amorphous In-Ga oxide (In:Ga = 1:1), O atom (bonded to 3 In and 1 Ga; 3.25 Å from the defect) at an O vacancy holding one H (charge +1; as H on metal; the missing O was bonded to 2 In and 2 Ga; nearest metals Ga at 2.1 Å, In at 2.2 Å, Ga at 2.4 Å, In at 2.9 Å and In at 3.4 Å) / r2SCAN (remark: not checked against measurements; a learned potential made the glass; the structure isn't a minimum in HSE06; without the cell's charged background, about 0.2 eV higher per unit of positive charge; with the core hole its sign may differ) / initial-state chemical shift of the O 1s binding energy from its mean in the defect-free film: 0.56 eV / O 1s BE shift (initial state only, same atom, defective minus pristine): 0.38 eV